Crystal, Case, Functional, Shortest N-Cu distance [Å], Bader charge of the N solute [e], Voronoi volume of the N solute [Å³]
interstitial N solute at the asymmetric 52.2° Σ75 (3 -4 0)/(2 -11 10) boundary in fcc Cu, "number 1 of 90 candidate sites, most stable first, ranked by a machine-learned force field, solute areal density 1.04 nm⁻²", r²SCAN, 2.01, -1.22, 8.0